At the r²SCAN level, InAl7N8 (Cm) shows an elastic shear modulus of 117 GPa and a Young's modulus of 293 GPa.

At the r2SCAN, averaged at 300 K, over all directions level, Ga2GeO5 (Pnnm) shows an average hole effective mass of 5.43 m_0.

At the r2SCAN+rVV10 level, Ag2HgGeTeS3 (Cm) shows a V/N of 24.4 A^3/atom.

At the r2SCAN+rVV10 level, ZnSnBiAs (Cc) (remark: without spin-orbit coupling) shows a computed energy gap of 0.06 eV.

At the r²SCAN level, CaGeN (R-3m) shows an elastic shear modulus of 35 GPa and a Young's modulus of 90 GPa.

At the r²SCAN level, W2B3 (Imm2) shows a density ρ of 13.71 g/cm³, an E_compound − E_competing phases of 74 meV/atom, a cohesive energy (E_coh) of 7.19 eV/atom and a N(EF) of 0.25 per eV per atom.

At the r2SCAN+rVV10 level, Hg2SnSe4 (I-4) shows a formation enthalpy of -0.32 eV/atom.

According to r2SCAN+rVV10, RhCu2 (P-3m1) (remark: the magnetic order is undecided) has a maximum local moment m_max of 0.28 Bohr magnetons, a net magnetization of 0.00 T, a magnitude of the spin polarization at the Fermi level of 0.00 % and a magnetic energy difference ΔE = E_other − EFM (lowest-energy other order) of -1 meV per magnetic atom.

At the r²SCAN level, PrMg3Ni (Cmmm) shows a V/N of 22.4 A^3/atom.

At the r²SCAN level, Cd8Zn24Se32Br (R3m) (nonmagnetic calculation) shows a formation enthalpy of -0.75 eV/atom.

At the r2SCAN+rVV10 level, the (111) face of Si(CN2)2 (silicon dicarbodiimide) (Pn-3m) (remark: perhaps lowered by a distortion) shows a surface energy σ of 0.95 J/m2.

According to r2SCAN+U, SrSc7Cr8Te8O48 (P-1) has an elastic shear modulus of 88 GPa and a Young's modulus of 224 GPa.

According to r2SCAN+rVV10, the In32BP31 (211) surface (P-43m) has a surface energy σ of 0.99 J/m2.

At the band alignment (HSE06, as a correction to r2SCAN+rVV10) level, the CdZr(AsO4)2 (100) surface (I-4m2) shows a lowest barrier to carrier injection from silicon with the HSE06 hybrid functional of 0.69 eV, a VBO relative to Si (HSE06, lowest-energy facet, positive for a VBM below that of Si) of 3.39 eV and an electron barrier height Φe from Si at the most stable surface calculated with HSE06 of 0.69 eV.

According to r2SCAN+rVV10, IrTa9S20 (P-1) has a K0 of 45 GPa.

At the r²SCAN level, NaBiO2 (C2/c) shows a splitting between the lowest and next conduction bands at the conduction band minimum of 1.61 eV, a closest approach in energy of the top valence band to the next lower band around the VBM of 0.65 eV, a mh* along the lightest direction of 0.45 m_0, a largest principal effective mass of holes of 2.98 m_0, an absolute VBM offset between spin channels of 0.00 eV and a separation ΔE between the top valence band and the next lower band at the hole band edge of 0.70 eV.